Within r²SCAN+rVV10, CCu$_{2}$Se$_{3}$ (space group P$\bar{1}$, no. 2) is found to have a crystal density of 5.44 g/cm³, an energy relative to competing phases of 275 meV per atom, an atomisation energy per atom of 3.88 eV/atom and a DOS(E$_{F}$) of 0.40 per eV per atom.
In$_{2}$Mg$_{2}$O$_{5}$ (space group P1, no. 1) (treated as non-magnetic) was studied in r²SCAN+U, where its crystal density equals 5.81 g/cm³.
Within r²SCAN+rVV10, GeHf$_{2}$NiTe$_{5}$ (space group P6$_{3}$/mmc, no. 194) is found to have a crystal density of 8.00 g/cm³, an energy relative to competing phases of 351 meV per atom, an atomisation energy per atom of 4.25 eV/atom and a DOS(E$_{F}$) of 0.61 per eV per atom.
FeGeScSe$_{5}$ (space group Cm, no. 8) was studied in r²SCAN+rVV10, where its crystal density equals 4.73 g/cm³, its energy relative to competing phases equals 65 meV per atom and its atomisation energy per atom equals 4.12 eV/atom.
K2LiSb3O9 (space group P-3) was studied in r2SCAN, where its crystal density equals 4.68 g/cm³, its energy relative to competing phases equals 19 meV per atom and its atomisation energy per atom equals 4.19 eV/atom.
Within r²SCAN+rVV10, AgGaO$_{2}$Sn (space group P1, no. 1) is found to have a crystal density of 7.61 g/cm³, an energy relative to competing phases of 100 meV per atom, an atomisation energy per atom of 4.34 eV/atom and a DOS(E$_{F}$) of 0.10 per eV per atom.
Sn2O4Se (space group Cm) was studied in r²SCAN+rVV10, where its crystal density equals 6.34 g/cm³, its energy relative to competing phases equals 57 meV per atom, its atomisation energy per atom equals 4.62 eV/atom and its DOS(E$_{F}$) equals 0.04 per eV per atom.
Within r2SCAN, Cu2TiO4 (space group P-1) is found to have a crystal density of 4.84 g/cm³, an energy relative to competing phases of 103 meV per atom and an atomisation energy per atom of 5.17 eV/atom.
Within r2SCAN, C$_{8}$K$_{3}$N$_{16}$Ti$_{4}$ (space group P$\bar{3}$m1, no. 164) is found to have a crystal density of 2.60 g/cm³, an energy relative to competing phases of 191 meV per atom, an atomisation energy per atom of 5.60 eV/atom and a DOS(E$_{F}$) of 0.16 per eV per atom.
Ni$_{2}$Sb$_{2}$Se$_{5}$ (space group Cm, no. 8) was studied in r²SCAN+rVV10, where its crystal density equals 6.30 g/cm³, its energy relative to competing phases equals 49 meV per atom and its atomisation energy per atom equals 3.50 eV/atom.
F$_{8}$SeTi (space group P$\bar{1}$, no. 2) was studied in r²SCAN+rVV10, where its crystal density equals 2.90 g/cm³, its energy relative to competing phases equals 2 meV per atom and its atomisation energy per atom equals 4.21 eV/atom.
Ga$_{2}$GeMgO$_{6}$ (space group C2/c, no. 15) was studied in r2SCAN, where its crystal density equals 5.23 g/cm³ and its atomisation energy per atom equals 5.01 eV/atom.
Within r2SCAN, Al$_{3}$F$_{7}$O (space group Cmcm, no. 63) is found to have a crystal density of 3.50 g/cm³, an energy relative to competing phases of 103 meV per atom and an atomisation energy per atom of 5.48 eV/atom.
Mg$_{2}$O$_{5}$Sc$_{2}$ (space group Cm, no. 8) was studied in r2SCAN, where its crystal density equals 3.56 g/cm³, its energy relative to competing phases equals 69 meV per atom and its atomisation energy per atom equals 6.25 eV/atom.
Within r²SCAN+U, La4Ti2ReO12 (space group R-3) is found to have a crystal density of 7.18 g/cm³ and an energy relative to competing phases of 58 meV per atom.
BiZn$_{3}$ (space group P$\bar{3}$, no. 147) was studied in r²SCAN+rVV10, where its crystal density equals 8.63 g/cm³, its energy relative to competing phases equals 21 meV per atom, its atomisation energy per atom equals 1.88 eV/atom and its DOS(E$_{F}$) equals 0.25 per eV per atom.